| Compound | Symmetry | Case | Theory | Remark | Result |
|---|---|---|---|---|---|
| NbScSi(0 0 1) | P4/nmm, #129 | film thickness 14.6 Å | PBEsol | - | density of states within about 0.2 eV of the Fermi level 0.847 states/eV per atom |
| Co6Pd | R-3m | (11-20) surface, 3.8 Å film | MEAM (force field) | - | surface energy 2.1 J/m² |
| Ag<sub>2</sub>SrSbAs(1 0 0) | P4/nmm, #129 | film thickness 4.6 Å | MS1 | doubtful: it includes the strain energy of another functional's geometry | surface energy 0.6 J/m² |
| lutetium oxyselenide (Lu<sub>2</sub>O<sub>2</sub>Se) | P-3m1, #164 | (11-20) surface plane, film thickness 7.4 Å | HSE12 | - | electron affinity 2.0 eV |
| PbC2N2S2 | C2/c | neutral N-on-C antisite, 28-atom cell | LDA | doubtful | calculated widest gap near the Fermi level 2.000 eV |
| VKRb<sub>2</sub>OF<sub>5</sub> | I4mm, #107 | Ba atom occupying a Rb lattice site (Ba<sub>Rb</sub>), sublattice concentration 1/6 | PBEsol | doubtful: the cell's symmetry or starting geometry may have kept it from a lower structure | lattice constant a 6.202 Å; lattice constant c 8.795 Å; mean distance from the doped site to its 12 nearest neighbours 2.967 Å; change in volume per atom -0.915 % |
| AgAu<sub>2</sub>Mg<sub>2</sub> | P4/mbm, #127 | - | SevenNet-0 (machine-learned potential) | - | bulk modulus 72 GPa |
| PtNi2Cu3 | P-6m2 | (11-20) surface, 6.4 Å film | PBEsol | - | calculated band gap 0.0 eV |
| CaRhN | P42/mmc | - | r2SCAN | - | lattice constant a 3.730 Å; lattice constant c 6.980 Å |
| UYO<sub>4</sub> | I4<sub>1</sub>/amd, #141 | Pa atom occupying a U lattice site (PaU), sublattice concentration 1/4 | HSE06 | doubtful: the cells may differ in a second way, such as a distortion that only some of them made, so their differences needn't come from the stated change | substitution energy -2.1 eV |
| Cu<sub>3</sub>Ag<sub>5</sub>Co<sub>4</sub> | P3m1, #156 | Au atom occupying an Ag lattice site (AuAg) (site 5 of 5), 20% Au doping | PBEsol | - | density of states within about 0.4 eV of the Fermi level 0.716 states/eV per atom; spin polarisation near the Fermi level -55.41 %; net spin moment of the cell 6.737 μB; largest spin moment on one atom 1.787 μB |
| Pt<sub>3</sub>PdZr<sub>2</sub>Mg<sub>2</sub> | Imm2, #44 | - | SevenNet-l3i5 (machine-learned potential) | - | shear modulus (Hill average) 25.65 GPa; Young's modulus (Hill average) 72.23 GPa; highest zone-centre vibration of the computed cell 299.0 cm⁻¹; energy of mixing from MgZrPd2 and MgZrPt2 in the P63/mmc structure -8.502 meV/atom; Poisson's ratio (Hill average) 0.408; longitudinal speed of sound in a polycrystal 3.974 km/s |
| NiCs<sub>2</sub>As<sub>2</sub> | C2/c, #15 | Se atom occupying an As lattice site (SeAs), sublattice concentration 1/12 | r2SCAN | - | net spin moment of the cell 1 μB; largest spin moment on one atom 0.251 μB |
| triclinic iridium ditelluride(1 0 0) | P-1, #2 | film thickness 9.1 Å | HSE06 | doubtful: it includes the strain energy of another functional's geometry | surface energy 0.9 J/m² |
| ZnNiPtHf | I-4m2, #119 | neutral Ni-on-Pt antisite (NiPt), 32-atom supercell, elemental reference states | HSE06 | doubtful: it includes the strain energy of another functional's geometry | defect formation energy 1.5 eV |
| CdScCsCl<sub>6</sub> | P312, #149 | - | MS-PBEl | - | mean electron mass 1.81 electron masses |